formula, system, theory, remark, SAM formation energy per molecule vs the unfunctionalized surface and gas-phase precursor (negative if exothermic) [eV]
"ZrO2(001) (monoclinic, clean surface)", "ordered monolayer of the thiol C8H18S (R-SH → RS* + H*, R = octyl, H* on a surface anion), molecules packed at 3.73 per nm², 1 to a cell", r²SCAN+rVV10 on rev-vdW-DF2 geometries, not checked against measurements; the surface may rebuild to a lower form, -2.28